Calculated properties

LiCaF3 in Cmcm | DFT (PBEsol) (remark: doubtful: it includes the strain energy of another functional's geometry) | energy of formation: -3.3 eV per atom
NbWSe3Te in P3m1 | rev-vdW-DF2 | energy of formation: -0.6 eV per atom
RbAgCl2 in P-3m1 | PBE+D3(BJ) | energy of formation: -1.3 eV per atom
ordered Ge0.625Si0.375 in R3m | PET-OMat-S (machine-learned potential) | energy of formation: 0.0 eV per atom